DFT results

Calculations on tetrakis(dimethylamido)hafnium adsorbed on a full inhibitor layer of butanoic acid (bound by nPrCOOH + NH2* → C4H7O2* + NH3; 4.3 per nm²), less one molecule per cell, on amorphous Si3N4 surface with 4.3 NH2 nm⁻² and 4.3 NH nm⁻² (supercell area of 1.16 nm²) with transition-state theory on ωB97M-V//r2SCAN+rVV10 (remark: not checked against measurements; one patch of a glass that a learned potential made; the slab has a lower form; with estimated vibrations) yield an Arrhenius activation energy for molecular desorption (250 °C) of 0.72 eV, a log10 of the molecular desorption rate constant in s⁻¹ at 150 °C of 10.5 and a log10 of the molecular desorption rate constant in s⁻¹ at 250 °C of 12.2. Calculations on Cr_{i} in alpha-GeSe (No. 62) (each chemical potential set to the energy per atom of the pure element) with rev-vdW-DF2 with HSE06 band edges (remark: a lower state may be missing; not checked against measurements) yield a defect formation energy at mid-gap of 1.51 eV and a lowest-formation-energy charge state at midgap of 1 e. Calculations on the gas-phase ligand exchange SiCl4 + SiH(CH3)3 → SiHCl3 + SiCl(CH3)3 with transition-state theory with Eckart tunneling on ωB97M-V//ωB97X-D3(BJ) (remark: not checked against measurements) yield a log10 per-collision reaction probability (HPL, 100 °C) of -28.1, a log10 per-collision reaction probability (HPL, 200 °C) of -23.2, a log10 per-collision reaction probability (HPL, 300 °C) of -20.0 and a log10 per-collision reaction probability (HPL, 400 °C) of -17.8. Calculations on an ordered monolayer of the thiol C4H10S (R-SH → RS* + ½ H2, R = butyl) on clean Ru(0001) single-crystal surface (coverage 4.54 molecules nm⁻², 2 per surface cell) with rev-vdW-DF2 (remark: not checked against measurements) yield a SAM formation energy per molecule vs the unfunctionalized surface and gas-phase precursor (negative if exothermic) of -2.40 eV, a ΔE_rxn per unit area (vs uncoated surface + gas, negative if exothermic) of -10.9 eV/nm² and a work function of the bare surface of 5.33 eV. With DFT-HSE06, we obtain for B_{Se} in 2H-MoSe2 (No. 194) (each chemical potential set to the energy per atom of the pure element) (remark: not checked against measurements) a defect formation energy at mid-gap of 2.96 eV, a lowest-formation-energy charge state at midgap of -1 e, a defect formation energy ΔHD,q (q = 0, EF = EV) of 3.44 eV and a defect formation energy ΔHD,q (q = -1, EF = EV) of 3.66 eV. Calculations on rutile-phase TiO2 containing 2 Sc in place of Ti and 1 vacant O site per 8 formula units (lowest-energy configuration found, (001) film under 0% biaxial strain, space group Imm2, ideal rutile axes with a ≤ b, single domain, 0 K, constant strain) with DFT (LDA) (remark: the same calculation in r2SCAN+rVV10 missed its lab check; undoped rutile TiO2 comes out much too soft) yield a smallest principal component of the static permittivity tensor of 20.9, an intermediate principal value of the static permittivity tensor of 39.0 and a maximum static dielectric eigenvalue ε_max of 53.0. With r2SCAN+rVV10, we obtain for zinc blende GaN doped with 50% Er on the cation sites (zero pressure, one Ga24Er24N48 SQS) a V per cation of 28.31 Å³. With r2SCAN+rVV10//rev-vdW-DF2, we obtain for the elementary step CH2NC* + * → CH2* + CN* on Si-terminated NiSi2(111) (remark: the same calculation in rev-vdW-DF2 missed its lab check) an Ea from the adsorbed reactant of 1.09 eV. Calculations on Ti on In's site near the interface of amorphous HfO2 on amorphous In3GaZn2O8 (3.1 Å into the amorphous In3GaZn2O8 from interface 1) with TASK (remark: one site in one model; shallow levels aren't counted) yield an only stable charge state within the gap of amorphous In3GaZn2O8 of 1 e. Calculations on gas-phase CO elimination from Ru(CO)(N2)⁻ yielding Ru(N2)⁻ with ωB97M-V//ωB97X-D3(BJ) (remark: not checked against measurements; unsure, as CCSD(T) disagrees; spin-contaminated) yield an E_diss at 0 K of 2.45 eV. Calculations on Mo_{Zn} in wurtzite ZnO (No. 186) (lowest-energy configuration for each charge state) with DFT-HSE06 (remark: not checked against measurements) yield a charge-state +2 relaxation volume, Fermi level pinned to the valence band edge of 11.7 Å³, an Ω_rel for q = +2 with EF at the conduction-band minimum of 16.9 Å³, a change in formation energy per unit tensile biaxial strain in the (001) plane for charge state +2 with the Fermi level at the valence band maximum of -190 meV/% and a ∂E_form/∂ε for [100] uniaxial loading with free lateral relaxation, tensile strain positive, charge +2, Fermi energy at the VBM of -54 meV/%. Calculations on the O atom (of those within 4 Å) whose 1s level changes most at an O vacancy holding one H (charge +1) in amorphous InGaZnO4 of low density (5.53 g/cm³) with HSE06 ΔSCF on r2SCAN geometries (remark: not checked against measurements; a learned potential made the glass; without the cell's charged background, about 0.2 eV higher per unit of positive charge; some sites aren't minima in HSE06; some sites include a lasting rearrangement of the glass) yield an average O 1s binding energy shift of 24 sites with respect to the O average in the defect-free film of 0.17 eV, a minimum ΔEB(O 1s) over 24 sites, referenced to the mean for O in the defect-free film of -0.88 eV, an O 1s core-level shift (CLS) from the mean O 1s BE of the defect-free film, maximum across 24 sites of 1.46 eV, a ΔBE(O 1s) vs. the defect-free film's O mean, avg. of the 4 sites bonded to 3 In + 1 Zn of -0.04 eV and an O 1s BE shift vs. the defect-free film's O mean (average of the 5 sites with 1 In, 1 Ga, and 1 Zn nearest neighbors) of -0.03 eV.